First-principles data

rev-vdW-DF2 predicts that Cs3In2I5 (C2/m) has a theoretical Eg of 2.23 eV.
r2SCAN meta-GGA gives AlZrZn2 (P4/mmm) a D(E) averaged from about 0.2 eV below to about 0.2 eV above EF of 0.440 states/eV per atom, a mean Fermi speed of 6.215 10⁵ m/s, a directionally averaged bare plasma frequency of 6.156 eV, an unscreened plasma energy in the basal plane of 7.089 eV, a c-axis Drude plasma frequency of 3.630 eV and a bulk resistivity × MFP, directional mean of 10.54 10⁻¹⁶ Ω m².